When gaseous YI is calculated with ωB97M(2)//PBE0-D3(BJ), the E(S = 1) − E(S = 0) is 56.3 kJ/mol.

We ran PW6B95-D3(BJ)//ωB97X-D3(BJ) on gaseous Rh(EtCp)(CO) and found that its spin-splitting energy E(S = 1) − E(S = 0) is 6.6 kJ/mol.